First-principles data

## Ba2Ca3O5 (barium calcium oxide) (C2/m, no. 12)
r²SCAN results
net spin moment: 0.00 μB/atom

## Fe4AlGeSi4 (P4/mmm)
r²SCAN results
net spin moment: 0.00 μB/atom

## Co2CuGe3 (cobalt copper germanide) (Pnma, no. 62)
r²SCAN results
remark: the magnetic order is undecided
net spin moment: 0.06 μB/atom

## CoSbF6 (P3, no. 143)
r²SCAN+U+rVV10 results
net spin moment: 0.00 μB/atom

## TiMo6Mn intermetallic (R-3m, no. 166)
GGA-PBEsol results
remark: the magnetic order is undecided
net spin moment: 0.04 μB/atom

## Ba2HfOS3 (Immm, no. 71)
r²SCAN results
net spin moment: 0.00 μB/atom

## HTB-FeF3 (Cmcm)
r²SCAN results
net spin moment: 0.00 μB/atom

## CsRa4B3N6 (Im-3m, no. 229)
r²SCAN results
net spin moment: 0.00 μB/atom

## CoGaNbO6 (cobalt gallium niobium oxide) (P2/c, no. 13)
r²SCAN+U results
net spin moment: 0.00 μB/atom

## Ti2NbSb (titanium niobium antimonide) (P4_2/mmc, no. 131)
r²SCAN results
net spin moment: 0.44 μB/atom

## ZnPdGa2Te5 (zinc palladium gallium telluride) (P2_1, no. 4)
r²SCAN+rVV10 results
net spin moment: 0.00 μB/atom

## BiRu3O9 (bismuth ruthenium oxide) (P3c1, no. 158)
r²SCAN+rVV10 results
net spin moment: 0.00 μB/atom

## La3Th3PaO13 (lanthanum thorium protactinium oxide) (R-3, no. 148)
r²SCAN results
net spin moment: 0.00 μB/atom

## W3RhP2 (tungsten rhodium phosphide) (R-3m, no. 166)
r²SCAN+rVV10 results
net spin moment: 0.00 μB/atom

## Ba2NiPdO5 (C2/c)
r²SCAN+U results
net spin moment: 0.00 μB/atom

## CuZn3O3 (copper zinc oxide) (Pm, no. 6)
r²SCAN results
net spin moment: 0.00 μB/atom

## AuAl5Si4 (gold aluminum silicide) (Cmcm, no. 63)
r²SCAN results
net spin moment: 0.00 μB/atom

## NaV4O8 (sodium vanadium oxide) (I-4, no. 82)
r²SCAN results
net spin moment: 0.38 μB/atom

## Hf3N4 (trihafnium tetranitride) (Fd-3m, no. 227)
r²SCAN results
net spin moment: 0.00 μB/atom

## B1 calcium monotelluride
r²SCAN+rVV10 results
net spin moment: 0.00 μB/atom

## BaFeTe3 (Aea2)
r²SCAN+rVV10 results
net spin moment: 0.00 μB/atom

## In27As24S4 (R3, no. 146)
r²SCAN+rVV10 results
net spin moment: 0.00 μB/atom

## Sr3VO5 (I4/mcm)
HSE results
remark: the magnetic order is undecided
net spin moment: 0.11 μB/atom

## SrCoO2F (P2_1/m, no. 11)
HSE results
net spin moment: 0.00 μB/atom

## orthorhombic yttrium nickelate perovskite
r²SCAN results
net spin moment: 0.20 μB/atom

## Nb8Mn12Be3Zn intermetallic (P2/m, no. 10)
GGA-PBEsol results
net spin moment: 0.00 μB/atom

## Al5N4 (aluminum nitride) (I-4, no. 82)
r²SCAN results
net spin moment: 0.00 μB/atom

## Cs3Na2SiP3 (Cmce, no. 64)
LAK results
net spin moment: 0.00 μB/atom

## Zn2InO4 (zinc indium oxide) (C2/m, no. 12)
r²SCAN results
remark: the magnetic order is undecided
net spin moment: 0.05 μB/atom

## Pt2ZrSe4 (platinum zirconium selenide) (C2/m, no. 12)
r²SCAN+rVV10 results
net spin moment: 0.00 μB/atom

## Ba2NiZn2P3 (barium nickel zinc phosphide) (P6_3/mmc, no. 194)
r²SCAN results
remark: the magnetic order is undecided
net spin moment: 0.04 μB/atom

## LaAlO3 (lanthanum aluminium oxide) (Cmcm, no. 63)
r²SCAN results
net spin moment: 0.00 μB/atom